DFT results

GeHg2SnO5 [P3m1] | PBE+D3(BJ) | formation energy from the elements -0.91 eV per atom
Ca<sub>3</sub>BaS [Pm-3m, cubic] | PET-OMAD-S (machine-learned potential) | formation energy from the elements -0.70 eV per atom
ordered In<sub>0.8</sub>Ga<sub>0.2</sub>P<sub>0.2</sub>Sb<sub>0.8</sub> [Cm, monoclinic] | LDA (remark: doubtful: it includes the strain energy of another functional's geometry) | formation energy from the elements -0.10 eV per atom
VMnB [Fmmm, orthorhombic] | r²SCAN (remark: doubtful: it includes the strain energy of another functional's geometry) | formation energy from the elements -0.38 eV per atom
WTi3O8 [C2/m] | LDA (remark: doubtful) | formation energy from the elements -3.30 eV per atom
AuBiSSe [R3m, rhombohedral] | MACE-MPA-0 (machine-learned potential) (remark: doubtful: it includes the strain energy of another functional's geometry) | formation energy from the elements -0.02 eV per atom
Cu<sub>2</sub>MgSiS<sub>4</sub> [P-3m1, trigonal] | GGA-PBE | formation energy from the elements -0.37 eV per atom
HfSiCN [R3m, rhombohedral] | PET-OMat-S (machine-learned potential) | formation energy from the elements -0.40 eV per atom